Formula & Symmetry & Case & Method & Remark & Result \\
\hline
Hf3Ti4C2N5 & R3m & O substituting for N (site 2 of 5), 20% O & HSE06 & doubtful: the average over energy may be far from the value at the Fermi level itself, and can even change the other way & average DOS within approximately ±0.4 eV of the Fermi level 0.274 states/eV per atom \\
Ta$_{2}$Nb$_{3}$CN$_{4}$ & P$\bar{6}$m2, No. 187 & vanadium at the Nb position (site 2 of 2), 1 of 12 replaced & HSE06 & - & average DOS within approximately ±0.4 eV of the Fermi level 0.237 states/eV per atom \\
Mg$_{2}$YCu$_{2}$Ge$_{2}$ & R$\bar{3}$m, No. 166 & - & LDA & doubtful: it includes the strain energy of another functional's geometry & heat of formation -0.4 eV atom⁻¹ \\
Sn$_{5}$Ge$_{8}$Si & Cm, No. 8 & Bi at the Sn position (site 2 of 5), 1 of 15 replaced & rev-vdW-DF2 & doubtful: it includes the strain energy of another functional's geometry & substitution energy 0.8 eV \\
BiAs$_{3}$(0001) slab & R$\bar{3}$m, No. 166 & d$_{slab}$ = 3.7 Å & r2SCAN & - & IP 5.4 eV \\
wurtzite AlN & - & Pt at the Al position, 1 of 36 replaced & r2SCAN+rVV10 & - & total magnetization of the cell 3 μB; maximum site-projected spin moment 1.149 μB \\
SrAuP & P-6m2 & Ca substituting for Sr (site 1 of 2), 1 in 12 & PBEsol & - & average DOS within approximately ±0.4 eV of the Fermi level 0.211 states/eV per atom \\
Ca$_{2}$Pt$_{3}$InAl$_{4}$ & P$\bar{4}$m2, No. 115 & - & MGGAC & - & average DOS within approximately ±0.4 eV of the Fermi level 0.436 states/eV per atom \\
CaGeSeO$_{6}$(11$\bar{2}$0) slab & P312, No. 149 & d$_{slab}$ = 9.8 Å & HISS+SOC & - & EA 4.0 eV \\
ordered SrS$_{0.8}$Se$_{0.2}$(100) slab & C2/m, No. 12 & d$_{slab}$ = 12.3 Å & LDA & - & EA 2.1 eV \\
Nb3Hf2VGeSi2 & Amm2 & - & PBEsol & - & heat of formation -0.5 eV atom⁻¹ \\
hexagonal InGaO$_{3}$ & P6$_{3}$/mmc, No. 194 & Te at the Ga position, 12.5% Te substitution & PBEsol & doubtful: the cell isn't fully relaxed & total magnetization of the cell 0.000 μB; maximum site-projected spin moment 0.000 μB \\